Calculated properties

formula  symmetry  system  theory  remark  result
α-quartz silicon dioxide  -  iron interstitial defect (Fe_{i}), defect charge +1, electron spin 3/2, point symmetry ~C2  r²SCAN on HSE06 geometries  -  total spin population on the Fe atoms 2.90 electrons; total spin population on the O atoms 0.11 electrons; total spin population on the Si atoms -0.01 electrons
amorphous HfO2/amorphous InGaZn4O7 heterostructure  -  O atom (bonded to 2 Zn at 2.02 to 2.12 Å, 1 Hf at 2.10 Å and 1 In at 2.34 Å; 2.7 Å from the defect's centre; 1.0 Å into the amorphous InGaZn4O7 from the interface) at an O vacancy with added F (charge +1; 0.3 Å into the amorphous InGaZn4O7 from the interface) in a stack  hybrid DFT (HSE06)  one small model of the interface  ground-state intrinsic atomic orbital (IAO) charge on the oxygen atom -1.07 e
β-gallia  C2/m, monoclinic  carbon at the gallium position (C_{Ga}), carbon shifted off the tetrahedral gallium site on relaxation, defects of charge +1 at 1 × 10²⁰ cm⁻³, scattering by free electrons and holes ignored  HSE06 (partly with r²SCAN force constants) + T-matrix and Boltzmann transport  the same calculation in r2SCAN missed its lab check on dopants that give free carriers; the defect's scattering is probably a little low  mean phonon-defect scattering rate τ⁻¹ at a frequency of 1.5 THz 4.5 ns⁻¹; mean phonon-defect scattering rate τ⁻¹ at a frequency of 2 THz 15 ns⁻¹; mean phonon-defect scattering rate τ⁻¹ at a frequency of 3 THz 85 ns⁻¹; mean phonon-defect scattering rate τ⁻¹ at a frequency of 4 THz 94 ns⁻¹; mean phonon-defect scattering rate τ⁻¹ at a frequency of 6 THz 120 ns⁻¹
the gas-phase ion-pair formation e⁻ + CHCl=CHCl → CHCl⁺ + CHCl⁻ + e⁻  -  parent molecule: (Z)-1,2-dichloroethylene  PBE0-D3(BJ)//ωB97X-D3(BJ)  not checked against measurements  thermochemical reaction threshold ΔE(0 K) 14.50 eV
Al(100) surface carrying 3.1 adsorbed hydrogen atoms per nm², with no termination before adsorption  -  reaction 1/2 H2(g) → H(surface), 1.27 nm² surface cell  RPBE//r²SCAN+rVV10  r2SCAN+rVV10 missed its lab check  integral reaction energy at this coverage, averaged from zero coverage 0.16 eV; avg. reaction energy, initial coverage 0.8 nm⁻², final coverage as stated 0.14 eV
P at the coincidence interface of Mo(110) with TiN(001)  -  one solute atom per 0.84 nm², matched at 12:10 surface cells, rotated by 26.2°, TiN strained by -1.9% and -4.1%  DFT (PBEsol)  the same calculation in r2SCAN missed its lab check; an idealized interface, with no sites tried inside the TiN; the fracture surfaces are metastable  effect of solute on work of separation, per solute atom, Rice-Wang (positive = cohesion-enhancing, negative = embrittling), TiN-side fracture surface carrying the solute 3.33 eV
gaseous TaI3  -  name: tantalum triiodide  ωB97M-V//ωB97X-D3(BJ)  a ground state's spin is unsure  tantalum 5d content of the orbital vacated by vertical electron removal 73 %; iodine 5p content of the orbital vacated by vertical electron removal 24 %; root-mean-square orbital radius r_rms of the electron removed by vertical ionization 1.8 angstrom
film of SiO2 on (001) Si0.75Ge0.25 fully strained to Si  -  O atom (bonded to 2 Si at 1.64 Å with an angle of 133°; 2.3 Å from the defect's centre; 0.4 Å into the amorphous SiO2 from the interface) at a regular Si-Si bond (charge 0; 1.4 Å into the Si0.75Ge0.25 from the interface) in a stack  HSE06 ΔSCF  atoms' shifts narrowly missed their lab check; one small model of the interface; the alloy is an ordered stand-in; atoms move off their sites  O 1s BE shift (reference: mean peak position inside the amorphous SiO2, defect absent) -0.95 eV
the aqueous cleavage of the Ge-H bond of GeF3-H by HF  -  3 further explicit waters, etchant at 1 mol/L, an alternative to the lowest path found, associative path  DLPNO-CCSD(T)/CBS//B3LYP-D4 plus ωB97M-V/SMD solvation  this method missed its lab check; rough, as a constrained structure stands in for a saddle; ωB97M-V's barriers for Ge and SiGe are far above those from measured etch rates  ΔG‡ at 25 °C (maximum rise in G from the reactants or any prior minimum) 117.4 kJ/mol
CH2C(O)CHC(CH)O adsorbed on the Rh (211) facet  -  -  r²SCAN+rVV10//rev-vdW-DF2  the same calculation in rev-vdW-DF2 missed its lab check; the slab's lower magnetic state isn't used  E_f [CH4(g)/H2O(g)/H2(g) reference] 5.10 eV
bcc Mo(100) slab with one Ru adsorbate atom per surface supercell  -  cell cross-section parallel to the surface: 159 Å²  LAK + Boltzmann transport  the same calculation in r2SCAN missed its lab check; the bare face reconstructs in this cell  surface diffuseness 1 − p (0 = fully specular) 0.749; surface-scattering contribution to the resistivity–thickness product per surface, thick-film limit 10.07 μΩ cm nm; cross section for diffuse scattering per defect 18.3 Å²; excess ρ·t over the clean surface for a normalized defect density of 1 nm⁻² 2.46 μΩ cm nm
cubic Sc2O3  Ia-3  Sb on Sc's site, on the 8a site with 6 O neighbours at a mean 2.12 Å, with the pure elements as reservoirs  r²SCAN with HSE06 band edges  not checked against measurements  formation energy for E_F in the middle of the band gap 6.50 eV; ground-state defect charge for E_F − E_V = E_g/2 2 e
W on Mo's site beside an adatom of H in free-standing monolayer 2H-MoS2  -  -  hybrid DFT (HSE06)  such sites, shapes and spins missed their lab check  net magnetic moment from spin at q = 0 1 Bohr magnetons; distance from W to the nearest S atom, charge state q = 0 2.39 angstrom; Bader partial charge on the W atom, cell charge 0 1.50 e; distance from H to the nearest S atom, charge state q = 0 1.38 angstrom; h_H above the outer atomic plane (q = 0) 1.11 angstrom; Bader partial charge on the H atom, cell charge 0 0.03 e
titanium monoaluminide  P4/mmm, tetragonal  carbon trapped by the titanium vacancy, 2 Al and 3 Ti around C, counting the energy to form the vacancy, diamond as the C source, removed Ti placed in a pure Ti reservoir  DFT (r2SCAN)  not checked against measurements; run without spin, though r2SCAN would give the crystal moments; a site further from the vacancy may bind it more  solution energy E_sol excluding zero-point energy 1.69 eV
gaseous [BMe2(NMe2)]2  -  -  PBE0-D3(BJ)  -  magnitude of the dipole moment 0.75 D; HOMO level -7.19 eV; computed HOMO–LUMO gap 6.92 eV; zero-point vibrational energy 865.5 kJ/mol; absolute entropy at 298 K (standard state) 477 J/(mol K); wavenumber of the strongest IR-active mode in the harmonic approximation 1035 cm-1
metal-ferroelectric-metal stack of (111)-oriented Pca2_1 Hf0.5Zr0.5O2 and V-terminated VN(111) at zero bias  -  ordered alloy, 6 cation layers thick, VN (NaCl structure) strained to the film's in-plane lattice, single-domain state, abrupt interfaces, polarization zero at cubic fluorite  r²SCAN+rVV10  not checked against measurements; the electrode is strained by up to 6.9%; an electrode reconstructed  electric field in the film perpendicular to the interfaces (positive in the polarisation direction) -0.7 MV/cm